Computed values

1. Mo₁₂PtGe₃ (Pmmm): HSE06 density of states within about 0.4 eV of the Fermi level 0.405 states/eV per atom